* interstitial-type Si defect near the boundary of a SiO₂ layer on Si₃N₄, on the amorphous Si₃N₄ side of interface 1 at 2.3 Å, 2 N neighbours in the +2 state and 1 N + 3 Si in the -2 state: HISS (remark: one site in one model; its rebonding leaves an atom further out short of a bond; not converged with the cell's size; the same calculation in HSE06 missed its lab check) effective U for charge state +1 1.74 eV
* rhombohedral perovskite LaAlO₃, Y incorporated on the La sublattice (YLa): r2SCAN with HSE06 band edges sole stable charge state 0.00 e
* cubic Y₂O₃ [Ia3̄, no. 206], vacancy–Ge defect pair (VY–GeY), charge -1, spin 1/2, on the Y site with 6 O at a mean 2.28 Å and the Y site with 6 O at a mean 2.28 Å, about C1 symmetry, nucleus: O with 1 Ge at 1.81 Å and 3 Y at 2.49 to 2.67 Å, 2.68 Å from the atom with the most spin: PBEsol on HSE06 geometries (remark: this charge is never the stable one) isotropic ¹⁷O hyperfine constant A_iso -8.74 MHz, A_dip(¹⁷O) (A∥ = A_iso + 2A_dip) -17.1 MHz, ¹⁷O quadrupolar coupling constant CQ -5.69 MHz, N↑ − N↓ in the atom's Voronoi cell 0.108 electrons
* SiCl4 adsorbed on Si-terminated MnP-type RhSi(011) (axes b < a < c) precovered with 3.8 PF3 per nm², 1.58 nm² cell: rev-vdW-DF2 q_ads (Bader) 0.02 e, adsorption-induced work function change -0.10 eV, largest harmonic frequency of the adsorbed species 592 cm^-1
* Cl diffusion along the Mo Σ13(431)[1̄11] symmetric tilt GB (bcc): RPBE (remark: the same calculation in r2SCAN missed its lab check) ΔE_seg (reference: most stable solute site in bulk Mo, negative = segregation favored) -1.40 eV
* hexafluoroacetylacetone (enol) adsorbed on a free monolayer of WS2, molecularly adsorbed at 0.72 per nm²: r2SCAN+rVV10 (remark: not checked against measurements) E_ads (negative for stable adsorption) -0.58 eV
* diamond-cubic Ge [Fd3̄m, no. 227], substitutional Au impurity (AuGe), at the measured lattice, charge -2, spin 1/2, about Cs symmetry, nucleus: Au with 4 Ge at 2.42 to 2.45 Å, part of the defect, 2.45 Å from the atom with the most spin: r2SCAN on HSE06 geometries (remark: transition-metal guests' couplings missed their lab check; sensitive to the k-mesh; rough, as it's sensitive to the k-mesh; the orbital term is left out, and may be large) isotropic part of the ¹⁹⁷Au hyperfine tensor -21.2 MHz, ¹⁹⁷Au anisotropic hyperfine coupling b (A∥ = a + 2b) 14.1 MHz
* hexagonal La2O3 [P-3m1], vacancy of O next to interstitial H, charge +1, at a 6-fold site of O, D3d symmetry, local vibrational mode: the 2nd highest of 2, 2-fold degenerate: r2SCAN (remark: the H fills the vacancy) harmonic wavenumber 720 cm^-1, harmonic wavenumber for a supercell of 70 lattice sites with single-k-point sampling 723 cm^-1
* polar orthorhombic Hf₀.₅Zr₀.₅O₂ (space group 29) with a cation-site Sn fraction of 6.25%, (111) thin film, in-plane biaxial strain +2%, one Hf₁₅Zr₁₅Sn₂O₆₄ quasirandom supercell, homogeneous ferroelectric switching with the path passing through the tetragonal polymorph: LDA (remark: the same calculation in r2SCAN+rVV10 missed its lab check; real films switch at far lower fields) intrinsic coercive field for forward switching, from the steepest slope of the energy path 10.6 MV/cm, intrinsic coercive field from the maximum slope of the switching path, backward 10.6 MV/cm
* gas-phase dissociation SnMe3(NiPr2)⁺ → SnMe2(NiPr2) + CH3⁺: ωB97M-V//ωB97X-D3(BJ) (remark: not checked against measurements) fragmentation energy at 0 K 5.82 eV
* α-Al₂O₃ [R3̄c, no. 167], vacancy–C defect pair (VAl–CAl), charge +2, C1 but nearly C3 symmetry, local vibrational mode: the 2nd highest of 3: PBEsol at r2SCAN's lattice (remark: its lab check passed, but had no case like this; the ground state's spin is unsure) harmonic wavenumber 1463 cm^-1
* oxygen interstitial close to the amorphous Al₂O₃/amorphous InGaZn₄O₇ interface, site in a-Al₂O₃ at 4.4 Å from interface no. 1, coordinated by 3 Al in the +2 state and by 4 Al in the -2 state: HSE06 (remark: one site in one model; the defect moves or rebonds away from this site; this method missed its lab check) effective U for charge state -1 -1.49 eV
* H-covered InN(0001)-2×2 with N adatoms, reaction GeH4(g) + H* → GeH3* + H2(g) (exchange with a surface group; the molecule's H atom bonds to the surface group's H atom, and the rest of the molecule stays on the surface) at a surface N adatom, 1.30 nm² cell: r2SCAN+rVV10 (remark: not checked against measurements) binding energy before reaction (negative if bound) -0.34 eV, energy of reaction between isolated reactants and isolated products 0.02 eV, energy of reaction from isolated reactants to adsorbed products, before any product desorbs -0.07 eV, desorption energy of the gaseous product 0.09 eV
* OH-terminated α-cristobalite SiO₂(101), 4.9 single SiOH/nm², reaction CoCp(CO)2 → Co(C5H5)(CO)* + CO (neutral ligand's displacement), 1.63 nm² simulation cell: transition-state theory on RPBE//r2SCAN+rVV10 (remark: not checked against measurements; the products lie above the transition state) log10 of the reaction rate per free site in s⁻¹ from the gas at 1 Torr and 100 °C -28.6, log10 of the reaction rate per free site in s⁻¹ from the gas at 1 Torr and 200 °C -22.4, log10 of the reaction rate per free site in s⁻¹ from the gas at 1 Torr and 300 °C -18.3, log10 of the reaction rate per free site in s⁻¹ from the gas at 1 Torr and 400 °C -15.4
* host nitrogen atom close to the Si₃N₄/Si(001) interface, 0.1 Å into the Si from interface 1, total charge +1, reaction: H in a bond of the channel → H on the interface's N: HSE06 + transition-state theory with a kT/h prefactor (remark: one path at one site in one model; the products have a lower arrangement; not checked against measurements) common logarithm of the zero-point-corrected back-reaction rate in s⁻¹ at 125 °C -1.1, common logarithm of the zero-point-corrected back-reaction rate in s⁻¹ at 400 °C 4.8
* initially bare monoclinic HfO2(-111), after adding 5.3 HF per nm², one impact of a neutral 25 eV Ar atom, incident along the normal, on a line that passes 1.68 Å from H 0.8 Å below the top and 1.51 Å from O 1.7 Å below the top, slab at 0 K: r2SCAN molecular dynamics (remark: not checked against measurements; the total energy wasn't well conserved; one trajectory, not a mean) Ar kinetic energy after reflection 10.49 eV, retained energy fraction of reflected Ar 42.0 %
* amorphous In-Ga-Zn oxide (In:Ga:Zn = 3:2:1), O vacancy (charge +1; the missing O was bonded to 3 In and 1 Ga; nearest metals In at 1.9 Å, In at 2.3 Å, In at 2.5 Å, Ga at 2.8 Å and In at 3.8 Å): HSE06 (remark: not checked against measurements; a learned potential made the glass; it may ionize in a larger cell) energy above the average of the two neighbouring charge states (positive values indicate a form that is never stable) 1.01 eV
* amorphous Al₂O₃ sandwiched between Mo(110) electrodes with 6.2 additional O atoms/nm², O atom (bonded to 4 Al at 1.84 to 2.08 Å; 2.5 Å from the defect's centre; 4.4 Å into the amorphous Al2O3 from the electrode's outer plane) at an O vacancy (3.7 Å into the amorphous Al2O3 from the electrode's outer plane) in a stack: r2SCAN ΔSCF (remark: atoms' shifts narrowly missed their lab check; one small model of the interface; the stack has a lower, rebuilt form; the oxide's binding energies are probably too high) O 1s core-electron binding energy (CEBE) from the Fermi level, with one-line calibration to experiment 533.18 eV
* bare wurtzite ZnO(10-10), C atom (in C9H21O3Ti; bonded to H, O and 2 C; C-O 1.44 Å, C-C 1.51 to 1.52 Å; one of 2 alike) of the adsorbed product of the step Ti(OiPr)4 → Ti(OiPr)3* + OiPr*, coverage 0.75 per nm²: r2SCAN+rVV10 (remark: the product may have lower forms) d(C–H) 1.10 Å, height along the surface normal, measured from the adsorbate-free slab's topmost heavy atom 2.3 Å
* a single Ti adatom on Ru(10-10): PBEsol nearest Ru neighbor distance at the minimum-energy binding site 2.43 Å, vertical distance above the outermost atom of the clean surface, at the minimum-energy site 1.35 Å, Bader charge at the lowest-energy site 1.09 e, magnitude of the adatom's Hirshfeld magnetic moment (spin only) at the lowest-energy site 0.00 Bohr magnetons
* bare Si(100), with buckled dimers (p(2×2)), band of the N-C stretch of CH3 bonded to N (mixed with the N-C stretch of CH2 bonded to C and N; rock of CH3 bonded to N; the higher in wavenumber of 2 such; one mode per cell) at the reacting site after the step Hf(NEtMe)4 → Hf(NEtMe)3* + NEtMe*, 1.2 nm² cell: rev-vdW-DF2 (remark: the product may have lower forms) harmonic wavenumber 1144 cm^-1
* bare TiN(100), one impact of a neutral 5 eV H atom, incident along the normal, on a line that passes 1.08 Å from N at the top and 1.12 Å from Ti 0.2 Å below the top, slab at 0 K, depths below the host's highest atom, negative above it: r2SCAN molecular dynamics (remark: the total energy wasn't well conserved; one trajectory, not a mean; leaves out the loss to the electrons, which may be larger) total kinetic energy of the slab atoms after 71.2 fs 0.88 eV
* wurtzite GaN [P6₃mc, no. 186], Li–F defect pair (LiGa–FN), charge +1, spin 1/2, about Cs symmetry, nucleus: Ga with 4 N at 1.93 to 1.94 Å, 1.94 Å from the atom with the most spin: HSE06 CQ(⁶⁹Ga) 8.37 MHz, η 0.56, N↑ − N↓ in the atom's Voronoi cell -0.004 electrons, s-orbital spin population in the atom's PAW sphere -0.006 electrons, p contribution to the site's PAW-sphere spin magnetisation -0.009 electrons, atomic d spin population ρd (PAW sphere) 0.010 electrons
* non-crystalline In–Ga–Zn oxide with [In]:[Ga]:[Zn] = 1:3:6, O atom (bonded to 1 In, 1 Ga and 1 Zn; 3.52 Å from the defect) at interstitial H (charge +1; as a hydroxyl; nearest metals Zn at 2.5 Å, Zn at 2.5 Å, Zn at 2.6 Å, Ga at 3.1 Å and In at 3.6 Å): HSE06 on r2SCAN geometries (remark: such values missed their lab check; a learned potential made the glass; includes a lasting rearrangement of the glass) ¹⁷O quadrupolar coupling constant C_Q 5.49 MHz